First-principles data

K2BiSbO4 [C2] | RS-DDH | theoretical band gap: 3.51 eV